DFT results

Within HSE, the germanium–magnesium complex (Ge_Al–Mg_Al) in wurtzite aluminium nitride (charge +1, spin 1/2, about Cs symmetry, nucleus: N with 4 Al at 1.88 to 1.90 Å, 2.9 Å from the atom with the most spin) is found to have an isotropic part of the nitrogen-14 hyperfine tensor of 2.46 MHz, a ¹⁴N anisotropic hyperfine constant b (A∥ = a + 2b) of 3.38 MHz, a ¹⁴N quadrupole coupling constant e²qQ/h of 0.40 MHz, an asymmetry parameter of the electric-field-gradient (EFG) tensor of 0.08, an atomic spin population (Voronoi partitioning) of 0.060 electrons and a s-projected spin magnetization within the atom's PAW sphere of 0.002 electrons.